Computed values

RbCr(SO$_4$)$_2$ in P-3, #147, calculated at 300 K / r2SCAN+U / lattice thermal conductivity (κ$_l$) along [100] 3.0 W/(m K) / lattice thermal conductivity along the b axis 3.0 W/(m K) / lattice part of the thermal conductivity along c 0.94 W/(m K)
Ca$_3$SbP in Pnma, #62, calculated at 600 K / r2SCAN+rVV10 / lattice thermal conductivity κ$_L$ 0.79 W/(m K) / lattice thermal conductivity κ$_{pure}$ of isotopically pure material 0.79 W/(m K) / phonon thermal conductivity for a grain size of 100 nm 0.74 W/(m K) / phononic thermal diffusivity 0.59 mm²/s / constant-volume volumetric heat capacity ρc_v 1.34 MJ/(m³ K) / heat-capacity-weighted anharmonic linewidth (% of frequency) 7.9
GaGeSe in R-3m, #166, calculated at 600 K / r2SCAN+rVV10 / lattice thermal conductivity κ$_L$ 6.5 W/(m K) / lattice thermal conductivity κ$_{pure}$ of isotopically pure material 6.6 W/(m K) / phonon thermal conductivity for a grain size of 100 nm 4.1 W/(m K) / phononic thermal diffusivity 3.8 mm²/s / constant-volume volumetric heat capacity ρc_v 1.69 MJ/(m³ K) / heat-capacity-weighted anharmonic linewidth (% of frequency) 1.5
Mg3MnSe4 in Pmn21, at 300 K / r2SCAN+rVV10 / lattice thermal conductivity (κ$_l$) along [100] 12 W/(m K) / lattice thermal conductivity along the b axis 12 W/(m K) / lattice part of the thermal conductivity along c 14 W/(m K)
SrCoP$_2$O$_7$ in P2$_1$/c, #14, calculated at 300 K / r2SCAN+U / lattice thermal conductivity κ$_L$ 2.5 W/(m K) / lattice thermal conductivity κ$_{pure}$ of isotopically pure material 2.5 W/(m K) / phonon thermal conductivity for a grain size of 100 nm 1.9 W/(m K) / phononic thermal diffusivity 1.1 mm²/s / constant-volume volumetric heat capacity ρc_v 2.18 MJ/(m³ K) / heat-capacity-weighted anharmonic linewidth (% of frequency) 2.1
CdInPSe in R3m, at 600 K / r2SCAN+rVV10 / lattice thermal conductivity (κ$_l$) along [100] 4.2 W/(m K) / lattice thermal conductivity along the b axis 4.2 W/(m K) / lattice part of the thermal conductivity along c 3.6 W/(m K)
Ti$_2$Pt$_2$AlSb in I-42d, #122, calculated at 300 K / r2SCAN meta-GGA / lattice thermal conductivity (κ$_l$) along [100] 16 W/(m K) / lattice thermal conductivity along the b axis 16 W/(m K) / lattice part of the thermal conductivity along c 15 W/(m K)
ZnInRhO4 in Imma, at 600 K / r2SCAN meta-GGA / lattice thermal conductivity κ$_L$ 9.7 W/(m K) / lattice thermal conductivity κ$_{pure}$ of isotopically pure material 9.8 W/(m K) / phonon thermal conductivity for a grain size of 100 nm 5.8 W/(m K) / phononic thermal diffusivity 3.0 mm²/s / constant-volume volumetric heat capacity ρc_v 3.26 MJ/(m³ K) / heat-capacity-weighted anharmonic linewidth (% of frequency) 2.0
LiNi(SO4)F in P-1, at 300 K / r2SCAN+U / lattice thermal conductivity κ$_L$ 3.2 W/(m K) / lattice thermal conductivity κ$_{pure}$ of isotopically pure material 3.2 W/(m K) / phonon thermal conductivity for a grain size of 100 nm 2.6 W/(m K) / phononic thermal diffusivity 1.2 mm²/s / constant-volume volumetric heat capacity ρc_v 2.63 MJ/(m³ K) / heat-capacity-weighted anharmonic linewidth (% of frequency) 3.6
MnSc$_2$O$_4$ in Fd-3m, #227, calculated at 600 K / r2SCAN+U / lattice thermal conductivity κ$_L$ 8.1 W/(m K) / lattice thermal conductivity κ$_{pure}$ of isotopically pure material 8.1 W/(m K) / phonon thermal conductivity for a grain size of 100 nm 5.3 W/(m K) / phononic thermal diffusivity 2.6 mm²/s / constant-volume volumetric heat capacity ρc_v 3.14 MJ/(m³ K) / heat-capacity-weighted anharmonic linewidth (% of frequency) 3.2
Cu$_2$SnSe$_2$S in Cmc2$_1$, #36, calculated at 300 K / r2SCAN meta-GGA / lattice thermal conductivity (κ$_l$) along [100] 5.2 W/(m K) / lattice thermal conductivity along the b axis 5.5 W/(m K) / lattice part of the thermal conductivity along c 6.0 W/(m K)
BaCuCrSe3 in P21/m, at 300 K / r2SCAN meta-GGA / lattice thermal conductivity κ$_L$ 2.2 W/(m K) / lattice thermal conductivity κ$_{pure}$ of isotopically pure material 2.2 W/(m K) / phonon thermal conductivity for a grain size of 100 nm 1.5 W/(m K) / phononic thermal diffusivity 1.3 mm²/s / constant-volume volumetric heat capacity ρc_v 1.70 MJ/(m³ K) / heat-capacity-weighted anharmonic linewidth (% of frequency) 3.2
zinc selenite in Pbca, #61, calculated at 300 K / r2SCAN meta-GGA / lattice thermal conductivity (κ$_l$) along [100] 3.2 W/(m K) / lattice thermal conductivity along the b axis 2.3 W/(m K) / lattice part of the thermal conductivity along c 1.9 W/(m K)
BaSc$_2$S$_4$ in Pnma, #62, calculated at 600 K / r2SCAN meta-GGA / lattice thermal conductivity (κ$_l$) along [100] 1.4 W/(m K) / lattice thermal conductivity along the b axis 2.7 W/(m K) / lattice part of the thermal conductivity along c 1.3 W/(m K)
CdGeAsP in Cc, #9, calculated at 600 K / r2SCAN meta-GGA / lattice thermal conductivity κ$_L$ 3.8 W/(m K) / lattice thermal conductivity κ$_{pure}$ of isotopically pure material 3.8 W/(m K) / phonon thermal conductivity for a grain size of 100 nm 1.9 W/(m K) / phononic thermal diffusivity 2.2 mm²/s / constant-volume volumetric heat capacity ρc_v 1.70 MJ/(m³ K) / heat-capacity-weighted anharmonic linewidth (% of frequency) 2.4
IrWO6 in P21/c, at 300 K / r2SCAN meta-GGA (remark: metallic, and in good metals electrons carry most of the heat; the lattice part leaves out scattering by electrons, so may be too high) / lattice thermal conductivity κ$_L$ 14 W/(m K) / lattice thermal conductivity κ$_{pure}$ of isotopically pure material 14 W/(m K) / phonon thermal conductivity for a grain size of 100 nm 11 W/(m K) / phononic thermal diffusivity 6.0 mm²/s / constant-volume volumetric heat capacity ρc_v 2.39 MJ/(m³ K) / heat-capacity-weighted anharmonic linewidth (% of frequency) 1.7
CuWO$_3$F$_2$ in P2$_1$/m, #11, calculated at 600 K / r2SCAN meta-GGA / lattice thermal conductivity (κ$_l$) along [100] 2.6 W/(m K) / lattice thermal conductivity along the b axis 1.6 W/(m K) / lattice part of the thermal conductivity along c 2.4 W/(m K)
strontium gallium tantalate in C2/m, #12, calculated at 300 K / r2SCAN meta-GGA / lattice thermal conductivity (κ$_l$) along [100] 4.3 W/(m K) / lattice thermal conductivity along the b axis 4.6 W/(m K) / lattice part of the thermal conductivity along c 4.9 W/(m K)
Ba$_2$Sc$_2$O$_5$ in Pnma, #62, calculated at 300 K / r2SCAN meta-GGA / lattice thermal conductivity (κ$_l$) along [100] 3.5 W/(m K) / lattice thermal conductivity along the b axis 2.5 W/(m K) / lattice part of the thermal conductivity along c 2.8 W/(m K)
Li$_3$LaAs$_2$ in P-3m1, #164, calculated at 300 K / r2SCAN meta-GGA / lattice thermal conductivity κ$_L$ 3.4 W/(m K) / lattice thermal conductivity κ$_{pure}$ of isotopically pure material 3.5 W/(m K) / phonon thermal conductivity for a grain size of 100 nm 2.6 W/(m K) / phononic thermal diffusivity 1.8 mm²/s / constant-volume volumetric heat capacity ρc_v 1.92 MJ/(m³ K) / heat-capacity-weighted anharmonic linewidth (% of frequency) 2.9
KAgO in I4/mmm, #139, calculated at 300 K / r2SCAN meta-GGA / lattice thermal conductivity (κ$_l$) along [100] 2.6 W/(m K) / lattice thermal conductivity along the b axis 2.6 W/(m K) / lattice part of the thermal conductivity along c 2.6 W/(m K)
Ca$_2$MnAs$_2$ in Ibam, #72, calculated at 300 K / r2SCAN meta-GGA / lattice thermal conductivity κ$_L$ 3.3 W/(m K) / lattice thermal conductivity κ$_{pure}$ of isotopically pure material 3.3 W/(m K) / phonon thermal conductivity for a grain size of 100 nm 2.2 W/(m K) / phononic thermal diffusivity 2.0 mm²/s / constant-volume volumetric heat capacity ρc_v 1.64 MJ/(m³ K) / heat-capacity-weighted anharmonic linewidth (% of frequency) 1.6
Ag$_2$MgMnO$_4$ in P2/m, #10, calculated at 600 K / r2SCAN+U / lattice thermal conductivity (κ$_l$) along [100] 7.1 W/(m K) / lattice thermal conductivity along the b axis 13 W/(m K) / lattice part of the thermal conductivity along c 13 W/(m K)
Ca2Ga2O2Se3 in P-3m1, at 600 K / r2SCAN+rVV10 / lattice thermal conductivity κ$_L$ 3.8 W/(m K) / lattice thermal conductivity κ$_{pure}$ of isotopically pure material 3.8 W/(m K) / phonon thermal conductivity for a grain size of 100 nm 2.7 W/(m K) / phononic thermal diffusivity 1.9 mm²/s / constant-volume volumetric heat capacity ρc_v 1.94 MJ/(m³ K) / heat-capacity-weighted anharmonic linewidth (% of frequency) 2.8
Fe$_3$OF$_5$ in C2/m, #12, calculated at 300 K / r2SCAN+U / lattice thermal conductivity κ$_L$ 6.5 W/(m K) / lattice thermal conductivity κ$_{pure}$ of isotopically pure material 6.5 W/(m K) / phonon thermal conductivity for a grain size of 100 nm 5.1 W/(m K) / phononic thermal diffusivity 2.2 mm²/s / constant-volume volumetric heat capacity ρc_v 2.96 MJ/(m³ K) / heat-capacity-weighted anharmonic linewidth (% of frequency) 2.4
GaAlTe$_2$ in P-6m2, #187, calculated at 600 K / r2SCAN+rVV10 / lattice thermal conductivity (κ$_l$) along [100] 8.5 W/(m K) / lattice thermal conductivity along the b axis 8.5 W/(m K) / lattice part of the thermal conductivity along c 0.50 W/(m K)
Gd$_2$ZrO$_5$ in Cmcm, #63, calculated at 300 K / r2SCAN meta-GGA / lattice thermal conductivity (κ$_l$) along [100] 9.8 W/(m K) / lattice thermal conductivity along the b axis 6.5 W/(m K) / lattice part of the thermal conductivity along c 11 W/(m K)
indium sulphide in R-3c, #167, calculated at 600 K / r2SCAN meta-GGA / lattice thermal conductivity κ$_L$ 1.9 W/(m K) / lattice thermal conductivity κ$_{pure}$ of isotopically pure material 1.9 W/(m K) / phonon thermal conductivity for a grain size of 100 nm 1.4 W/(m K) / phononic thermal diffusivity 1.0 mm²/s / constant-volume volumetric heat capacity ρc_v 1.82 MJ/(m³ K) / heat-capacity-weighted anharmonic linewidth (% of frequency) 6.4
K2Cu3P4O12F4 in P21/c, at 300 K / r2SCAN meta-GGA / lattice thermal conductivity (κ$_l$) along [100] 0.87 W/(m K) / lattice thermal conductivity along the b axis 1.1 W/(m K) / lattice part of the thermal conductivity along c 0.60 W/(m K)
titanium(II) bromide in P-3m1, #164, calculated at 300 K / r2SCAN+U+rVV10 / lattice thermal conductivity κ$_L$ 5.4 W/(m K) / lattice thermal conductivity κ$_{pure}$ of isotopically pure material 5.5 W/(m K) / phonon thermal conductivity for a grain size of 100 nm 4.1 W/(m K) / phononic thermal diffusivity 3.7 mm²/s / constant-volume volumetric heat capacity ρc_v 1.46 MJ/(m³ K) / heat-capacity-weighted anharmonic linewidth (% of frequency) 1.1
delafossite CuRhO$_2$, calculated at 600 K / r2SCAN meta-GGA / lattice thermal conductivity (κ$_l$) along [100] 31 W/(m K) / lattice thermal conductivity along the b axis 31 W/(m K) / lattice part of the thermal conductivity along c 31 W/(m K)
CsMnP in P4/nmm, #129, calculated at 300 K / r2SCAN+rVV10 / lattice thermal conductivity (κ$_l$) along [100] 5.0 W/(m K) / lattice thermal conductivity along the b axis 5.0 W/(m K) / lattice part of the thermal conductivity along c 1.2 W/(m K)